DFT results

Task: estimate the r²SCAN+rVV10 result for Ag2Pt3Se6Ti (space group #164).
Answer: volume 20.2 Å3/atom

Task: estimate the DFT (r2SCAN) result for a (0001)-oriented surface of Hf2N3Na (space group #194).
Answer: surface energy σ 1.07 J/m²

Task: estimate the DFT (r2SCAN) result for a (101)-oriented surface of CoCrO4Sc (space group #74).
Answer: surface energy σ 1.75 J/m²

Task: estimate the r²SCAN+rVV10 result for Au (space group #223).
Answer: crystal density 18.33 g/cm^3, ΔE vs. competing phases 137 meV per atom, crystal binding energy relative to isolated atoms 3.68 eV atom⁻¹ and D(EF) 0.27 per eV per atom
In the lab, Au (Fm-3m) shows a density of 19.3 g/cm³ (pure) and a cohesive energy of 88 kcal/mol (sublimation enthalpy).